Simulation summary

ZnAuSb (space group P63mc), +3% biaxial strain in the (0001) plane; r2SCAN; density of electronic states g(E) within roughly 0.2 eV on either side of the Fermi level: 0.283 states/eV per atom
Ca4Hf3TiO11 (space group #6); HSE06 (remark: doubtful); calculated E_g^dir: 1.203 eV
CrNi5 (space group P4/mmm); MEAM (force field); B_0: 185 GPa
Nb4TiC3 (space group #194), 8 GPa; PET-MAD-S 1.6 (machine-learned potential); atomic volume: 12.8 Å³ per atom
Rh5Ni (space group P-3m1); PBEsol+SOC; net spin moment: 0.11 μB per atom
Hf3SSeTe4 (space group #156), ε_biax = +1.6% in the (0001) plane; LDA; density of electronic states g(E) within roughly 0.2 eV on either side of the Fermi level: 0.181 states/eV per atom
Sn2Pb2SeTe3 (space group I4/mmm); PET-OMAD-S (machine-learned potential); modulus of rigidity (Hill average): 20.77 GPa; aggregate Young's modulus Y (VRH): 53.29 GPa; c11: 116.7 GPa; c12: 4.00 GPa; c13: 2.24 GPa; c33: 117.1 GPa
Ga2Se2S (space group #8), constrained to the Sb2Se2S lattice; rev-vdW-DF2 (remark: doubtful: the gap is so narrow that the bands may be inverted); hole effective mass (harmonic mean over directions): 0.604 m₀
V4Mn3Ru (space group Pmmm); MACE-MPA-0 (machine-learned potential) (remark: without LO-TO splitting); highest phonon wavenumber at q = 0 (without LO–TO splitting): 293 cm-1
Sn2Si3 (space group #74); HSE06; calculated bandgap: 0.32 eV
RbLi2BiCl6 (space group #148); r2SCAN; hole effective mass (harmonic mean over directions): 3.622 m₀
C11H7N (space group #4), ε_biax = +0.75% in the (001) plane; HSE06+D3(BJ); average electron effective mass: 2.86 m₀
Rb3SbO4 (space group #44); PBEsol; atomic volume: 24.1 Å³ per atom
Hf3B2N (space group #164), ε_[0001] = -2.4%, uniaxial; PBEsol; atomic volume: 12.7 Å³ per atom
Ta5Ga3 (space group #140), ε_biax = +0.8% in the (110) plane; PBEsol; atomic volume: 16.6 Å³ per atom
BaVMnP2 (space group #119); r2SCAN (remark: doubtful); density of electronic states g(E) within roughly 0.2 eV on either side of the Fermi level: 0.379 states/eV per atom; spin polarization P close to the Fermi level: -42.60 %; maximum spin magnetic moment on a single atom: 3.110 μ_B
Ca4H6BrCl (space group #12); r2SCAN; hole effective mass (harmonic mean over directions): 0.270 m₀
HgB2C8N8 (space group #164), 1.5 GPa; HSE06+D3; calculated E_g^dir: 6.349 eV
SrBiSeS (space group #160); HSE06; density of electronic states g(E) within roughly 0.2 eV on either side of the Fermi level: 0.405 states/eV per atom; mean magnitude of the group velocity on the Fermi surface: 4.947 10⁵ m/s
Ti3Cu2NiGa2Al (space group #38); BEEF-vdW; density of electronic states g(E) within roughly 0.2 eV on either side of the Fermi level: 0.649 states/eV per atom
FrAg2CuS2 (space group #12); r2SCAN; hole effective mass (harmonic mean over directions): 0.692 m₀; modulus of rigidity (Hill average): 7.58 GPa; aggregate Young's modulus Y (VRH): 18.86 GPa; ν_H: 0.244; longitudinal sound speed in the polycrystalline material: 2.105 km s⁻¹
Ge (germanium) (space group #206); GFN1-xTB (tight binding); density of electronic states g(E) within roughly 0.2 eV on either side of the Fermi level: 0.253 states/eV per atom
PtNb2S6 (space group #12); r²SCAN+D3(BJ); density of electronic states g(E) within roughly 0.2 eV on either side of the Fermi level: 0.134 states/eV per atom
TiNi4Ge5 (space group P4/mmm); PBEsol; ΔH_f: -0.21 eV/atom
Au3Ge (space group #59); AM05; density of electronic states g(E) within roughly 0.4 eV on either side of the Fermi level: 0.272 states/eV per atom
Ta2Al3 (space group #63), 10 GPa; OFR2; density of electronic states g(E) within roughly 0.2 eV on either side of the Fermi level: 0.556 states/eV per atom
Ga5Al3Sb5As3 (space group #6); PBEsol; atomic volume: 26.8 Å³ per atom
ScHI2 (space group R3m), +4.5% shear strain between [1-100] and [0001]; rVV10; hole effective mass (harmonic mean over directions): 0.983 m₀; energy relative to the unstrained structure: 1.318 meV per atom; τ_shear: 0.405 GPa
GaB4As3PSb (space group P1), +1% biaxial strain in the (100) plane; BLYP; calculated bandgap: 1.20 eV
In2Te3 (indium(III) telluride) (space group #36), ε_biax = -0.5% in the (001) plane; PET-MAD-S 1.6+D3(BJ) (machine-learned potential); energy relative to the unstrained structure: 0.276 meV per atom; avg. in-plane stress (+ = tension): -0.275 GPa
UHg2 (space group #191), ε_biax = +2.4% in the (0001) plane; r2SCAN; density of electronic states g(E) within roughly 0.2 eV on either side of the Fermi level: 0.640 states/eV per atom; mean magnitude of the group velocity on the Fermi surface: 3.591 10⁵ m/s; spin polarization P close to the Fermi level: 42.36 %; maximum spin magnetic moment on a single atom: 3.142 μ_B; energy relative to the unstrained structure: 12.58 meV per atom; avg. in-plane stress (+ = tension): 3.494 GPa
Ba4SiGe3 (space group Cm), -1.6% uniaxial strain along [010]; HSE06; density of electronic states g(E) within roughly 0.2 eV on either side of the Fermi level: 0.220 states/eV per atom; energy relative to the unstrained structure: 1.580 meV per atom; axial stress under uniaxial loading (tensile positive): -1.007 GPa